When hexagonal As₂Cr [P6₃/mmc, no. 194] is calculated with r2SCAN, the ρ is 6.501 g/cm³, the mean distance to the closest neighbouring atom is 2.404 Å, the a-axis length is 3.364 Å, the cell parameter along the c axis is 10.52 Å and the average As-site bond length (first coordination sphere) is 2.404 Å.
We ran HSE06 on rhombohedral CLi₂N₂ [R-3m, no. 166] and found that its ρ is 1.687 g/cm³, its mean distance to the closest neighbouring atom is 1.540 Å, its a-axis length is 3.526 Å, its cell parameter along the c axis is 14.79 Å and its average Li-site bond length (6 nearest neighbors) is 2.231 Å. In experiments on CLi2N2 (tetragonal, I4/mmm), the density is 1.51 g/cm³.
We ran PBEsol on Ir4SbAs3Te4 [Cm] and found that its ρ is 10.74 g/cm³, its mean distance to the closest neighbouring atom is 2.535 Å, its a-axis length is 10.17 Å, its b is 7.924 Å, its cell parameter along the c axis is 7.993 Å and its lattice angle β of the conventional cell is 128.7 degrees.
When TaTiRu4Rh2 [P4/mmm] is calculated with r2SCAN, the ρ is 12.24 g/cm³, the mean distance to the closest neighbouring atom is 2.682 Å, the a-axis length is 5.402 Å, the cell parameter along the c axis is 3.900 Å and the average Ti-site bond length (12 nearest neighbors) is 2.708 Å.
When monoclinic Ag₃BrF₄Na₂ [Cm, no. 8] is calculated with r2SCAN, the ρ is 5.397 g/cm³, the mean distance to the closest neighbouring atom is 2.279 Å, the a-axis length is 10.88 Å, the b is 5.385 Å, the cell parameter along the c axis is 7.332 Å and the lattice angle β of the conventional cell is 131.2 degrees.
We ran r²SCAN+rVV10 on rhombohedral Te₂Zr [R-3m, no. 166] and found that its ρ is 5.978 g/cm³, its mean distance to the closest neighbouring atom is 2.906 Å, its a-axis length is 3.989 Å, its cell parameter along the c axis is 20.95 Å and its average Te-site bond length (3 nearest neighbors) is 2.906 Å. When Te2Zr (P-3m1) is measured, the density is 6.38 g/cm³.
We ran r2SCAN on CdMg2OTe2 [C222] and found that its ρ is 5.219 g/cm³, its mean distance to the closest neighbouring atom is 2.504 Å, its a-axis length is 4.709 Å, its b is 6.265 Å, its cell parameter along the c axis is 9.324 Å and its average O-site bond length (4 nearest neighbors) is 2.210 Å.
We ran r2SCAN on orthorhombic Fr₂S₂Se [Cmc2₁, no. 36] and found that its ρ is 5.185 g/cm³, its mean distance to the closest neighbouring atom is 2.788 Å, its a-axis length is 7.882 Å, its b is 11.47 Å, its cell parameter along the c axis is 8.346 Å and its average Se nearest-neighbor distance is 2.232 Å.
We ran r2SCAN on tetragonal SnZr₃ [I4/mmm, no. 139] and found that its ρ is 7.215 g/cm³, its mean distance to the closest neighbouring atom is 3.075 Å, its a-axis length is 4.349 Å, its cell parameter along the c axis is 9.550 Å and its average Sn-site bond length (12 nearest neighbors) is 3.178 Å.
We ran r2SCAN on orthorhombic BCoMn [Ima2, no. 46] and found that its ρ is 7.465 g/cm³, its mean distance to the closest neighbouring atom is 2.146 Å, its a-axis length is 4.227 Å, its b is 5.129 Å, its cell parameter along the c axis is 5.117 Å and its mean bond length at the Mn site for 15-fold coordination is 2.513 Å.
When LuRuZn2 [I4/mmm] is calculated with r2SCAN, the ρ is 10.55 g/cm³, the mean distance to the closest neighbouring atom is 2.787 Å, the a-axis length is 3.942 Å, the cell parameter along the c axis is 8.240 Å and the average Lu-site bond length (12 nearest neighbors) is 2.830 Å.
We ran r2SCAN on SnPbGe10 [Cm] and found that its ρ is 5.757 g/cm³, its mean distance to the closest neighbouring atom is 2.493 Å, its a-axis length is 21.62 Å, its b is 4.145 Å, its cell parameter along the c axis is 7.180 Å and its lattice angle β of the conventional cell is 109.4 degrees.